First-principles data

Crystal & experiment & Method & Remark & Bulk modulus [GPa] \\
\hline
alpha-MnS & bulk modulus = 72 GPa & DFT (PBE) & not the ground state & 58 \\